[r2SCAN+rVV10] monoclinic Cu₆Sn₅(100)/face-centered cubic Au(110) interface: W_sep = 2.28 J/m^2, shortest nearest-neighbor distance across the interface = 2.57 Å, contact potential V_c = -0.47 eV
[HSE06] S in place of Si at the interface of NiSi(010) on Si(001), 1.69×10¹⁴ per cm² (remark: a nearly equal site gives another shift; this method puts another site lower; an idealized interface; the same calculation in r2SCAN failed its lab check): Schottky barrier height for electrons, φ_Bn = 0.42 eV, Schottky barrier height to p-type material, φ_Bp = 0.73 eV